Calculated properties

- AlZnCu4 (010) surface [C2/m], 3.5 Å thick layer: HSE06 calculated E_gap 0.00 eV